Task: estimate the DFT (r2SCAN) result for epsilon1-Cu₃Ge (ε = -1.5% along [001], all other strain components zero).
Answer: mean distance to the nearest neighbour 2.552 Å, shortest distance from Cu to its first shell of neighbours 2.543 Å and longest distance from Cu to its first shell of neighbours 2.635 Å

Task: estimate the DFT (r2SCAN) result for Ti₃SeS (space group Cmcm) (cell parameters taken from Zr₃SeS).
Answer: mean distance to the nearest neighbour 2.537 Å and mean distance from the Ti site to its first shell of neighbours 2.807 Å

Task: estimate the hybrid DFT (HSE06) result for AlPO₄ (space group P2₁) (+2.4% biaxial strain parallel to (001), zero out-of-plane strain).
Answer: mean distance to the nearest neighbour 1.555 Å, shortest distance from Al to its first shell of neighbours 1.728 Å and longest distance from Al to its first shell of neighbours 1.736 Å

Q: What does DFT (r2SCAN) give for RuRh₂Ag (space group P3m1) (cell parameters taken from RuCo₂Ag)?
A: The mean distance to the nearest neighbour is 2.585 Å and the mean distance from the Rh site to its 12 nearest neighbours is 2.638 Å.